Calculated properties

the gas-phase dissociation SeMe(SH) → SeMe + SH by PBE0-D3(BJ)//ωB97X-D3(BJ) (remark: not checked against measurements) => bond dissociation energy (BDE) at 0 K 2.44 eV
vapor-phase SiH(SiH3)2 splitting into neutral SiH3SiH and SiH3 fragments by PBE0-D3(BJ)//ωB97X-D3(BJ) (remark: not checked against measurements) => bond dissociation energy (BDE) at 0 K 2.74 eV
gas-phase dissociation NbCl4(SMe) → NbCl4 + SMe by ωB97M-V//ωB97X-D3(BJ) (remark: not checked against measurements) => bond dissociation energy (BDE) at 0 K 1.89 eV
reaction CF2BrI(g) → CF2Br(g) + I(g) by B2GP-PLYP-D3(BJ)//ωB97X-D3(BJ) (remark: not checked against measurements) => bond dissociation energy (BDE) at 0 K 1.99 eV
vapor-phase PdO(OH) splitting into neutral PdO and OH fragments by B2GP-PLYP-D3(BJ)//ωB97X-D3(BJ) (remark: not checked against measurements) => bond dissociation energy (BDE) at 0 K 2.69 eV
gas-phase dissociation AcOtBu → (CH3)3COCO + CH3, parent molecule: tert-butyl acetate by r²SCAN-D4//ωB97X-D3(BJ) (remark: not checked against measurements) => bond dissociation energy (BDE) at 0 K 3.60 eV
gas-phase dissociation TiEtCl3 → TiCl3 + C2H5 by B2GP-PLYP-D3(BJ)//ωB97X-D3(BJ) (remark: not checked against measurements) => bond dissociation energy (BDE) at 0 K 2.24 eV
vapor-phase C2H3F splitting into neutral CHF and CH2 fragments, parent molecule: fluoroethylene by CCSD(T)//ωB97X-D3(BJ) (remark: not checked against measurements) => bond dissociation energy (BDE) at 0 K 6.89 eV
the gas-phase dissociation InCpMe → InMe + Cp by ωB97M-V//ωB97X-D3(BJ) (remark: not checked against measurements) => bond dissociation energy (BDE) at 0 K 1.15 eV
the gas-phase dissociation ScCl2(SMe) → ScCl2 + SMe by r²SCAN-D4//ωB97X-D3(BJ) (remark: not checked against measurements) => bond dissociation energy (BDE) at 0 K 3.76 eV
vapor-phase RuBr2(CO) splitting into neutral RuBr2 and CO fragments by ωB97M-V//ωB97X-D3(BJ) (remark: not checked against measurements) => bond dissociation energy (BDE) at 0 K 1.22 eV
gas-phase dissociation SiH3(dmp) → SiH3 + dmp, dmp: 3-dimethylaminopropyl by B2GP-PLYP-D3(BJ)//ωB97X-D3(BJ) (remark: not checked against measurements) => bond dissociation energy (BDE) at 0 K 3.60 eV
gas-phase dissociation MeNH2 → CH2NH2 + H, parent molecule: methylamine by ωB97M-V//ωB97X-D3(BJ) (remark: not checked against measurements) => bond dissociation energy (BDE) at 0 K 3.89 eV
gas-phase dissociation HfCp2F2 → HfCpF2 + Cp by B2GP-PLYP-D3(BJ)//ωB97X-D3(BJ) (remark: not checked against measurements) => bond dissociation energy (BDE) at 0 K 4.15 eV
gas-phase dissociation Hf(OMe)4(PH3) → Hf(OMe)3(PH3) + OCH3 by r²SCAN-D4//ωB97X-D3(BJ) (remark: not checked against measurements) => bond dissociation energy (BDE) at 0 K 4.73 eV
gas-phase atomization of WCl to W + Cl by CCSD(T)//ωB97X-D3(BJ) (remark: not checked against measurements; a ground state's spin is unsure) => bond dissociation energy (BDE) at 0 K 4.14 eV
gas-phase dissociation MoOCl(OEt) → MoCl(OEt) + O by B2GP-PLYP-D3(BJ)//ωB97X-D3(BJ) (remark: not checked against measurements) => bond dissociation energy (BDE) at 0 K 6.95 eV
vapor-phase ZrF2(OH) splitting into neutral ZrF2 and OH fragments by PBE0-D3(BJ)//ωB97X-D3(BJ) (remark: not checked against measurements; a ground state's spin is unsure) => bond dissociation energy (BDE) at 0 K 5.59 eV
gas-phase dissociation GaMe2(OAc) → GaMe2 + OAc by PBE0-D3(BJ)//ωB97X-D3(BJ) (remark: not checked against measurements) => bond dissociation energy (BDE) at 0 K 4.79 eV
gas-phase dissociation MoCp2Me2 → MoCpMe2 + Cp by PBE0-D3(BJ)//ωB97X-D3(BJ) (remark: not checked against measurements; a ground state's spin is unsure) => bond dissociation energy (BDE) at 0 K 3.52 eV
reaction HfCl3Br(g) → HfCl3(g) + Br(g) by B2GP-PLYP-D3(BJ)//ωB97X-D3(BJ) (remark: not checked against measurements) => bond dissociation energy (BDE) at 0 K 4.61 eV
gas-phase dissociation TiCl(OMe)3 → TiCl(OMe)2 + OCH3 by r²SCAN-D4//ωB97X-D3(BJ) (remark: not checked against measurements) => bond dissociation energy (BDE) at 0 K 4.09 eV
Zr + SH dissociation channel of the isolated Zr(SH) molecule by ωB97M-V//ωB97X-D3(BJ) (remark: not checked against measurements; a ground state's spin is unsure; an atom's spin-orbit lowering may be too small; the neutral has a lower form) => bond dissociation energy (BDE) at 0 K 3.41 eV
reaction MoClI(g) → MoCl(g) + I(g) by PBE0-D3(BJ)//ωB97X-D3(BJ) (remark: not checked against measurements) => bond dissociation energy (BDE) at 0 K 2.66 eV